1L WS2 covered by amorphous HfO2, O atom (bonded to 1 H at 0.97 Å and 3 Hf at 2.42 to 2.49 Å; 1.8 Å into the amorphous HfO2 from the interface) in a stack; HSE06 on HSE06+D3(BJ) geometries (remark: one small model of the interface); IAO atomic charge of oxygen in the electronic ground state -0.85 e
(Ca, Hf)-codoped w-Al0.67Sc0.33N with Ca on 8.33% and Hf on 8.33% of cation sites, zero pressure, one Al24Sc16Hf4Ca4N48 SQS, single-domain state; DFT (LDA) (remark: the same calculation in r2SCAN+rVV10 missed its lab check; uncertain, as one strain is very soft); piezoelectric strain coefficient d31 -108.7 pm/V; piezoelectric strain coefficient d15 -1.3 pm/V